Computed values

Cr2Si5O12 (P-1); r²SCAN+U; formation energy: -2.78 eV per atom
LiZn3Sb5 (P-43m); r²SCAN+D4; volume: 27.3 Å³ per atom
TlBaF5 (C2/c); r²SCAN+rVV10; bulk modulus: 83 GPa
Sn2Se7 (P-31m); r²SCAN+rVV10; volume: 25.7 Å³ per atom
VPt2Al3 (P2_12_12_1); r2SCAN; formation energy: -0.78 eV per atom
AcFe2Ge2 (I4/mmm); r2SCAN; calculated band gap: 0.00 eV
ScIn5O4 (P-3m1); r2SCAN; density: 6.37 g/cm³; energy above competing phases: 58 meV/atom; cohesive energy: 4.42 eV/atom; states at Fermi level: 0.15 per eV per atom
Mg3Rh2Sb4 (Cc); r²SCAN+rVV10; volume: 22.3 Å³ per atom
K2Pt4GaAl (I-4); r2SCAN; magnetic moment: 0.00 μB per atom
Cr2Mn3H5 (C2/m); r2SCAN; shear modulus: 116 GPa; Young's modulus: 266 GPa
InWN3 (P2_1); r2SCAN; shear modulus: 28 GPa; Young's modulus: 73 GPa
BaSnMoO6 (P-1); r2SCAN; calculated least direct gap: 1.70 eV
BiAlRuTe5 (P-3m1); r²SCAN+rVV10; formation energy: -0.24 eV per atom
Heusler Co2MnSb(311) surface (Fm-3m); r2SCAN; work function: 4.17 eV
Zn3PtO5 (C2/m); r2SCAN; density: 8.00 g/cm³; energy above competing phases: 88 meV/atom; cohesive energy: 3.93 eV/atom
La4B6O15 (I-43d); HSE06; calculated band gap: 6.22 eV
SbO2 (diantimony tetroxide) (Cc), (100) facet; r2SCAN (remark: may be polar); surface energy: 0.28 J/m²
YFe3Co2(21-30) surface (P6/mmm); r2SCAN; surface energy: 2.05 J/m²
Na2HgGe(0001) surface (P6_3/mmc); r²SCAN+rVV10; work function: 1.60 eV
NiSnO3 (R3c); r²SCAN+U; volume: 11.0 Å³ per atom
Hf2O3Se (Pnma); r²SCAN+rVV10; volume: 14.1 Å³ per atom
FeNbTe2 (Pmna); r2SCAN (remark: the magnetic order is undecided); largest atomic moment: 2.56 μB; magnetisation: 0.00 T; size of the spin polarisation at Fermi level: 0.00 %; lead of parallel spins over the best other order: -1 meV per magnetic atom
Fe3GaRh2O9 (R-3c); r²SCAN+U; volume: 10.7 Å³ per atom
Sr2RuO5 (C2); r2SCAN; largest atomic moment: 0.95 μB; magnetisation: 0.00 T; lead of parallel spins over the best other order: -23 meV per magnetic atom